According to r2SCAN meta-GGA, SnSc2MgO (space group P4/mmm) has a crystallographic density D_x of 4.260 g/cm3, a mean nearest-neighbor separation of 2.419 angstrom, a lattice constant a of 4.280 angstrom, a unit-cell edge length c of 5.297 angstrom and an average Sn-site bond length (2 nearest neighbors) of 2.648 angstrom.

According to HLE17, NiAs-type niobium monosulfide (+3% axial strain in the [1-100] direction) has a DOS within ~0.2 eV of E_F of 0.736 states/eV per atom and an avg. Fermi velocity v_F of 4.862 10⁵ m/s.

At the GGA-PBEsol level, Co5Ge3 (space group Cmmm) shows a V/N of 11.2 Å³ per atom.

According to BEEF-vdW, CuRu3Ta8 (space group P4/mmm) has a DOS within ~0.4 eV of E_F of 0.788 states/eV per atom.

According to HSE12s, NbBi2LiO6 (space group R3) (R3-ordered, unlike-pair fraction 50%) has a median ħω of optical transitions of 6.931 eV.

According to MN15-L, hexagonal diamond Si (space group P63/mmc) has a calculated bandgap of 0.76 eV. In experiments on it, the optical gap is 1.2 eV (4H, single crystal).

At the r²SCAN+D4 level, Al4GaAs2Sb3 (space group I-4m2) (-1.5% biaxial strain parallel to (001)) shows a hole conductivity effective mass (directional harmonic mean) of 0.205 m0, an energy relative to the unstrained structure of 3.773 meV/atom and an average in-plane stress (tensile positive) of -1.548 GPa.

At the DFT-LDA level, MoReTe4 (space group P-6m2) (remark: doubtful: it includes the strain energy of another functional's geometry) shows a ΔE_f of -0.04 eV per atom.

According to GGA-PBEsol, lead zirconate (space group Amm2) (+0.75% axial strain in the [001] direction) has a hole conductivity effective mass (directional harmonic mean) of 0.579 m0, an energy relative to the unstrained structure of 0.341 meV/atom and a tension-positive uniaxial stress of 1.004 GPa.

At the HSE06 hybrid DFT level, Ir2FeZn (space group Fm-3m) shows a calculated bandgap of 0.00 eV.

At the r2SCAN meta-GGA level, ZnNiY2 (space group P2_1/m) shows a V/N of 21.6 Å³ per atom.

At the TPSS level, W5Nb2 (space group R-3m) shows a DOS within ~0.2 eV of E_F of 0.409 states/eV per atom.

According to PET-MAD-S 1.6 (machine-learned potential), Ta4AuC2As (space group P-6m2) (-0.8% biaxial strain in the (0001) plane) has an energy relative to the unstrained structure of 1.223 meV/atom and an average in-plane stress (tensile positive) of -1.672 GPa.

According to TM, NdRbS2 (space group R-3m) (shear strain of +1.5% between the [0001] and [11-20] directions) has a maximum local spin moment of 2.965 Bohr magnetons.

At the r2SCAN meta-GGA level, AgNi3Al4 (space group P-4m2) (-0.8% axial strain in the [001] direction) shows a mean lateral strain ε_lat of 0.238 %.

According to GGA-PBEsol, NiCdF6 (space group R-3) (-2% uniaxial strain along [0001]) has a calculated direct gap E_g,dir of 1.343 eV.